1. wurtzite GaN (P63mc), P migration by the vacancy mechanism, path: the lowest for long-range travel, on N's site, paired with a vacancy of N, charge +1: DD-r2SCAN (remark: a rival form or path lies close; not checked against measurements) activation volume for migration (positive when the barrier increases with pressure) 2.7 Å3, rate of change of the diffusion barrier with equibiaxial tensile strain in the (001) plane -132 meV/%, smallest signed change in migration barrier per unit tensile strain over all orientations, uniaxial stress along [100] -102 meV/%, highest change in migration barrier per unit tensile strain over all orientations, uniaxial stress along [100] 61 meV/%
2. H3PO4-mediated Si–O bond hydrolysis in Si(OSiH3)3–OH (SiO2 cluster model) in water, microsolvated by 3 extra waters, 1 mol/L etchant, associative route: ωB97M-V/C-PCM//B3LYP-D4 (remark: this method missed its lab check) G(reactant complex) − G(separated reactants) at 25 °C 17.5 kJ mol⁻¹, ΔG‡(TS1) relative to separated reactants (Si–O formation + 2 H transfers, 25 °C) 80.2 kJ mol⁻¹, free energy of the adduct intermediate relative to the isolated reactants at 25 °C 78.7 kJ mol⁻¹, ΔG_TS2 relative to the free reactants (Si-O breaking, T = 25 °C) 64.2 kJ mol⁻¹, Gibbs free energy change from the separated reactants to the product complex at 25 °C 26.4 kJ mol⁻¹
3. gaseous AuMe(N2)⁻, doublet, anion of: (dinitrogen)(methyl)gold: ωB97X-D3(BJ) Au–C separation 2.065 angstrom, distance from the gold centre to a ligand nitrogen atom 2.110 angstrom, C–Au–N angle 178 °
4. gaseous MoCl3(PMe3)⁻, quintet, anion of: trichloro(trimethylphosphine)molybdenum: ωB97X-D3(BJ) maximum Hirshfeld spin population ρ_s(Cl) 0.13, spin population on PMe₃ (Hirshfeld) 0.19